L12 GaFe₃, +1.5% shear strain between [001] and [110] by r2SCAN+SOC → density of electronic states g(E) within roughly 0.2 eV on either side of the Fermi level 0.406 states/eV per atom, highest spin moment of any atom 2.553 Bohr magnetons, largest magnitude of the atomic orbital moment μ_L 0.048 Bohr magnetons; vs expt.: unstrained GaFe3 (Fm-3m): ordered moment 1.5 μB (for Fe, 298 K, site A)